1. trigonal In7Sr2 (P-3m1): DFT (r2SCAN) bulk modulus 41 GPa
2. rhombohedral SnP2Se6 (R3): r2SCAN+rVV10 bulk modulus 22 GPa